Simulation summary

r2SCAN+U with independent particles and HSE06's gap, at long wavelengths predicts that spinel CdCr2O4 in Fd-3m (lattice parameters and atomic positions from r2SCAN+U) has a RI of 2.09 and a birefringence Δn of 0.000. r²SCAN gives russellite Bi2WO6 a cohesive energy per atom of 5.11 eV/atom.